A 2D sheet of TiAsS₄ (P2/m, #10) (1-layer) was studied in HSE06+D3(BJ) (remark: doubtful), where its electron work function equals 6.14 eV.
Within r2SCAN meta-GGA, MgPd₅Ag₄(1 1 0) (P4/mmm, #123) (film 6.7 angstroms in thickness) (remark: doubtful: the cells may differ in a second way, such as a distortion that only some of them made, so their differences needn't come from the stated change) is found to have a surface energy σ of 1.27 J/m^2.
W₄S₃Te₅ (Cm, #8) was studied in rev-vdW-DF2, where its harmonic mean of the directional hole effective masses equals 1.621 m_e.
Sc₃Fe₂Cu (P4/mmm, #123) was studied in r2SCAN meta-GGA, where its a equals 3.160 Å, its c-axis length equals 9.406 Å, its ρ_calc equals 5.482 g/cm³, its average nearest-neighbor distance ⟨d_NN⟩ equals 2.684 Å and its avg. distance from Sc to its 13 NNs equals 2.879 Å.
Within r2SCAN meta-GGA, neutral antisite Bi on the Mo sublattice in MoBiO₄ (Pnc2, #30) (24-atom supercell) is found to have a density of states within about 0.4 eV of the Fermi energy of 0.169 states/eV per atom, a spin polarization around the Fermi energy of 56.08 %, a net spin magnetic moment per cell of 0.956 μ_B and a maximum spin magnetic moment on a single atom of 0.224 μ_B.
GdPd2Si2 (Fmmm) was studied in GGA-PBEsol, where its net magnetic moment μ equals 1.41 Bohr magnetons per atom.
CoNi (P-3m1) was studied in DFT-LDA, where its density of states within about 0.2 eV of the Fermi energy equals 1.000 states/eV per atom, its Fermi-surface average of v_F equals 3.063 10⁵ m/s, its spin polarization around the Fermi energy equals -69.24 % and its maximum spin magnetic moment on a single atom equals 1.668 μ_B. Measurements on CoNi (Fm-3m) find an ordered moment of 1.8 μB (for Co, neutron diffraction).
Hg₂Zn₃Te₅(1 0 0) (I4̄m2, #119) (film 8.8 angstroms in thickness) was studied in GGA-PBEsol, where its electron affinity (EA) equals 4.02 eV.
Within HISS, Ir₄CuGa₃(1 0 0) (I4/mmm, #139) (film 10.6 angstroms in thickness) is found to have a density of states within about 0.2 eV of the Fermi energy of 0.292 states/eV per atom.
Within r2SCAN meta-GGA, the (100) surface of Cu8GaAl2 (P-1) (7.1 Å film) is found to have a calculated energy band gap of 0.00 eV.
Sc2Fe3Si (P63/mmc) was studied in SevenNet-0 (machine-learned potential), where its cell volume per atom equals 14.1 Å3/atom.
NaCl-type radium oxide was studied in r2SCAN meta-GGA, where its a equals 5.731 Å.